Calculated properties

[RPBE + harmonic transition-state theory on rescaled rev-vdW-DF2 geometries and vibrations] outward diffusion of H at the Si/Ti-terminated Ti5Si3(0001) surface, 2.1 H atoms/nm², from its most stable site up to 2.15 Å deep to that on the surface, no tunneling (remark: not checked against measurements): decadic logarithm of the 200 °C rate coefficient in s⁻¹ = 12.9, decadic logarithm of the 300 °C rate coefficient in s⁻¹ = 12.9, decadic logarithm of the 400 °C rate coefficient in s⁻¹ = 12.9
[rev-vdW-DF2 + harmonic transition-state theory] out-diffusion of chlorine at the (110) face of rhodium, 1.6 Cl atoms/nm², from the most stable site 2.15–4.3 Å below the surface to the most stable surface site (remark: not checked against measurements; metastable, as a structure with a displaced host atom lies over 1 eV lower; a lower route may have been missed): decadic logarithm of the 200 °C rate coefficient in s⁻¹ = 10.5, decadic logarithm of the 300 °C rate coefficient in s⁻¹ = 10.9, decadic logarithm of the 400 °C rate coefficient in s⁻¹ = 11.2